We ran r²SCAN+rVV10 on a surface Al atom (bonded to 5 O, and to S of the adsorbate; 1.5 Å below the adsorbate-free surface's top heavy atom) beside reacted EtSH (split into C2H5S (on Al) and H (on O)) on α-Al₂O₃(1-102) after hydroxylation, with 4.1 OH/nm² in terminal and 4.1 OH/nm² in bridging positions (coverage 0.82 per nm²) (remark: other products may be lower) and found that its shortest bond length Al-O is 1.79 Å, its longest bond length Al-O is 2.06 Å and its bond length Al-S (to the adsorbate) is 2.38 Å.